formula; system; functional; remark; ⁷¹Ga NMR quadrupolar coupling parameter C_Q [MHz]
amorphous 2:3:1 indium-gallium-zinc oxide; "Ga atom (bonded to 5 O; 2.92 Å from the defect) at an O vacancy holding one H (charge -1; as H on metal; the missing O was bonded to 2 In, 1 Ga and 1 Zn; nearest metals In at 1.7 Å, Zn at 2.2 Å, Ga at 2.3 Å, In at 3.1 Å and Ga at 3.4 Å)"; HSE06 on r2SCAN geometries; "such values missed their lab check; a learned potential made the glass; it may ionize in a larger cell; metals trap two of the electrons, and in HSE06 such forms are almost never as stable as charge +1"; 12.3